Calculations on MgCdSn2O6 [R3] with r2SCAN meta-GGA yield a crystallographic density D<sub>x</sub> of 6.442 g cm⁻³, an average nearest-neighbor distance of 2.068 angstrom, a unit-cell edge length a of 5.394 angstrom, a lattice constant c of 14.43 angstrom, a mean separation ⟨d⟩ between cadmium and its 6 closest neighbors of 2.346 angstrom and a mean separation ⟨d⟩ between magnesium and its 6 closest neighbors of 2.140 angstrom. With HSE06 hybrid DFT, we obtain for rhombohedral YSc<sub>3</sub>Ni<sub>4</sub> [R-3m] (remark: doubtful: it includes the strain energy of another functional's geometry) an E<sub>form</sub> of -0.5 eV atom⁻¹. With SCAN, we obtain for Ta2NbTe4 [Pm] (remark: doubtful: it includes the strain energy of another functional's geometry) an E<sub>form</sub> of -0.3 eV atom⁻¹. Calculations on the tetragonal ScNb<sub>2</sub>Si<sub>2</sub> (100) surface [P4/mbm] (6.9 Å thin film) with HISS yield a density of states within about 0.2 eV of the Fermi energy of 0.582 states/eV per atom.